Computed values

Q: What does LDA on r²SCAN+rVV10 geometries give for a zero-bias junction of FE Hf0.5Zr0.5O2(001) (Pca2_1) with Ti-terminated TiN(111) on both sides (8 cation planes thick, ordered alloy, rock-salt TiN strained to fit the film, abrupt single-domain model, polarization counted from cubic fluorite, with 1/2 O removed and 1/2 F added for each outermost cation at its top interface, polarized toward the top interface) (remark: the same calculation in HSE06 missed its lab check)?
A: The n-type Schottky barrier with polarisation pointing away from the interface is 0.73 eV, the electron barrier Φ_e at the interface with positive bound polarization charge is 0.64 eV, the p-type Schottky barrier with polarisation pointing away from the interface is 3.27 eV and the hole SBH at the interface on the head side of the polarization vector is 3.36 eV.

Q: What does r²SCAN+rVV10 give for originally unterminated anatase TiO2(001) in which 5.5 oxygen atoms per nm² have each been exchanged for 2 fluorine (1.28 nm² supercell) (remark: the starting surface has a lower form)?
A: The initial mean Bader charge of surface Ti later bonded to 1 added F is 2.33 e, the mean net atomic charge (Bader) after modification, surface Ti with 1 added F neighbours is 2.36 e, the mean Ti–O back-bond length before modification, for back bonds that stay intact, surface Ti bonded to 1 of the added F is 1.946 Å and the avg. Ti-O back bond length, modified surface, intact bonds, surface Ti with 1 added F is 1.897 Å.

Task: estimate the r²SCAN result for an O atom (bonded to 3 Ga; 2.59 Å from the defect) at an O vacancy holding one H (charge +1; as H on metal; the missing O was bonded to 3 Ga; nearest metals Ga at 1.8 Å, Ga at 2.2 Å, Ga at 2.3 Å, Ga at 3.1 Å and Ga at 3.6 Å) in amorphous Ga2O3 (a-Ga2O3) (remark: such values missed their lab check; a learned potential made the glass).
Answer: ¹⁷O quadrupolar coupling constant C_Q 6.34 MHz and electric-field-gradient (EFG) asymmetry η 0.64

Q: What does r²SCAN ΔSCF give for the complex formed by a substitutional tin dopant and a substitutional aluminum dopant in cubic diamond (carbon) (charge +1, atom: Al with 9 C at 1.80 to 2.11 Å and 1 Sn at 2.30 Å, part of the defect) (remark: such values missed their lab check, which had only other elements; one k-point can split like atoms by about 0.3 eV)?
A: The Al 2p core-level binding energy shift relative to substitutional Al on the C site in charge state -1 is 5.41 eV, the initial-state term of ΔE_B(Al 2p) (reference: Al on the C site, defect charge -1) is 5.43 eV and the Al 2p XPS shift due to final-state effects (referenced to aluminum substituting for carbon in the -1 charge state) is -0.02 eV.

Task: estimate the PBEsol result for Mo substituting for Si at the coincidence interface of tetragonal WSi2(110) with Ti-terminated TiN(111) (A = 0.71 nm² per solute, coincidence lattice of 4:9 surface meshes, azimuthal rotation 0.2°, TiN strained by 1.2% and 0.4%) (remark: the same calculation in r2SCAN missed its lab check; an idealized interface, with no sites tried inside the TiN; the conductor would break within itself first).
Answer: free-surface minus interface segregation energy per solute atom (Rice-Wang, negative = embrittling), with the solute on the TiN fracture surface 2.54 eV

Task: estimate the PBEsol on rescaled r²SCAN geometries result for (111) cleavage through a layer of substitutional Mn on Cu sites in copper (Fm-3m) (Γ_Mn = 9.04 nm⁻² (1 per 2 primitive 2D cells), cell charge q = 0, cleaved between atomic planes spaced by 2.06 Å) (remark: not checked against measurements).
Answer: relaxed work of separation W_sep (both surfaces combined) 3.46 J m⁻²

Task: estimate the r²SCAN+rVV10 result for Nb_4/m-HfO2(-111) (clean surface) (most stable three-dimensional or standing geometry).
Answer: shortest Nb-Nb bond length in the cluster 2.29 Å, closest contact with a surface O atom 2.17 Å, Bader charge transfer from the cluster to the support (positive when the cluster loses electrons) 0.96 e, net spin magnetization of the cluster by Hirshfeld partitioning 0.1 Bohr magnetons and adhesion energy relative to the free cluster frozen in its supported geometry (positive = bound) 8.03 eV

Q: What does rev-vdW-DF2 with HSE06 band edges give for an interstitial potassium atom in tetragonal lead titanate (atoms exchanged with reservoirs of the pure elements) (remark: a lower state may be missing; not checked against measurements)?
A: The defect formation enthalpy with the Fermi energy at midgap is 2.40 eV and the most stable charge state with the Fermi level at midgap is 1 e.